First-principles data

1. cesium lithium gold chloride Cs2LiAuCl6 (C2/m): r2SCAN+rVV10 magnetic moment 0.0 Bohr magnetons per atom
2. titanium vanadium oxide TiV2O7 (P21/m): r2SCAN+rVV10 magnetic moment 0.0 Bohr magnetons per atom
3. BaNiSi2O6 (I4/mmm): r2SCAN+rVV10 magnetic moment 0.0 Bohr magnetons per atom
4. cesium potassium bromide CsK4Br5 (I4/mmm): DFT (r2SCAN) magnetic moment 0.0 Bohr magnetons per atom
5. radium vanadium fluoride RaVF6 (R-3m): r2SCAN+U (remark: the magnetic order is undecided) magnetic moment 0.1 Bohr magnetons per atom
6. barium arsenide BaAs2 (Pc): DFT (PBE) magnetic moment 0.0 Bohr magnetons per atom
7. La(SeO4)Br (Pc): DFT (r2SCAN) magnetic moment 0.0 Bohr magnetons per atom
8. vanadium ruthenium gallium arsenide V2Ru4GaAs (P4/mmm): DFT (r2SCAN) magnetic moment 0.3 Bohr magnetons per atom